Simulation summary

## ScInAlGaO6 (space group R3, #146), neutral Ga-site vacancy (V_Ga), relative to the pure elements, supercell of 40 atoms
GGA-PBEsol results
defect formation energy: 9.29 eV

## ZrTe2 (space group P-3m1, #164), neutral Te self-interstitial (Te_i), 27-site supercell, μ_Te at the Te-rich limit
GGA-PBE results
remark: doubtful: it includes the strain energy of another functional's geometry
defect formation energy: 3.46 eV